Computed values

PBEsol ΔSCF on r2SCAN+rVV10 geometries predicts that a surface Ga atom (bonded to 3 O, and to N of the adsorbate; 1.2 Å below the adsorbate-free surface's top heavy atom) beside the adsorbed product of the step O-Zr(NEtMe)3* + H2O → O-Zr(NEtMe)2(OH)* + HNEtMe (earlier: Zr(NEtMe)4 binds at O-H and loses NEtMe as HNEtMe) on non-crystalline InGaZnO₄ carrying 6.9 OH per nm² of surface (coverage 0.86 per nm²) (remark: its lab check passed, but had no case like this; one small patch, and a learned potential made the glass; the surface is metastable, as it has a lower form; the product may have lower forms) has a core-level Ga 2p3/2 binding-energy shift (relative to the substrate's own line) of 0.36 eV.
PBEsol ΔSCF on r2SCAN+rVV10 geometries gives a surface Ga atom (bonded to 3 As, and to O of the adsorbate; 0.5 Å below the adsorbate-free surface's top heavy atom; one of 2 alike) beside intact adsorbed MoO2Cl2 on bare GaAs (110) substrate (coverage 0.74 per nm²) (remark: its lab check passed, but had no case like this) a core-level Ga 2p3/2 binding-energy shift (relative to the substrate's own line) of 0.09 eV.
PBEsol ΔSCF on r2SCAN+rVV10 geometries predicts that a surface Ga atom (bonded to 3 N, and to O of the adsorbate; level with the adsorbate-free surface's top heavy atom) beside intact adsorbed EtOH on bare GaN (101̄0) substrate (coverage 1.01 per nm²) (remark: its lab check passed, but had no case like this; at best metastable, as a reacted form is lower) has a core-level Ga 2p3/2 binding-energy shift (relative to the substrate's own line) of 0.27 eV.